Calculated properties

According to DD-PBE0 on HSE06 geometries, a Ge_Si-Cuᵢ pair in Si (charge 0, spin 1/2, about C2v symmetry, nucleus: Si with 4 Si at 2.36 Å, 4.71 Å from the atom with the most spin, mean of 2 alike) (remark: probably depends on the cell's size; the isotropic part lacks core polarization) has a ²⁹Si isotropic hf coupling (Axx + Ayy + Azz)/3 of -26.0 MHz and an anisotropic HF interaction constant b for ²⁹Si (defined by A∥ = a + 2b) of -0.31 MHz.
According to HSE06, a Be-on-Si substitution neighboring a vanadium-on-Si substitution in 4H-CSi [#186] (4H polytype, charge -2, spin 1/2, on the hexagonal site of Si and the quasi-cubic site of Si, about Cs symmetry, nucleus: Si with 4 C at 1.85 to 1.89 Å, 3.15 Å from the atom with the most spin, mean of 2 alike) (remark: the isotropic part lacks core polarization) has a ²⁹Si isotropic hf coupling (Axx + Ayy + Azz)/3 of -19.0 MHz and an anisotropic HF interaction constant b for ²⁹Si (defined by A∥ = a + 2b) of -1.26 MHz.